Computed values

Calculations on AlHfBO₅ (space group P4/nmm) with r²SCAN yield an atomic volume of 11.8 Å^3/atom.
With SCAN, we obtain for Be₃B₁₄ (space group R3m) an atomic volume of 7.1 Å^3/atom.
With r2SCAN+rVV10, we obtain for GeSeS₃ (space group P1) an atomic volume of 25.0 Å^3/atom.
With r2SCAN+rVV10, we obtain for Mg₃TiSe₅ (space group P2₁/m) an atomic volume of 21.4 Å^3/atom.
Calculations on InTaF₃ (space group P1̄) with r²SCAN yield an atomic volume of 17.9 Å^3/atom.
Calculations on LaBiZnO₄ (space group Pnma) (spin-restricted) with r2SCAN+rVV10 yield an atomic volume of 16.1 Å^3/atom.
Calculations on Al₃Si (space group P2₁/m) with r²SCAN yield an atomic volume of 17.2 Å^3/atom.
Calculations on PmScSiO₅ (space group P2₁/c) with r²SCAN yield an atomic volume of 12.2 Å^3/atom.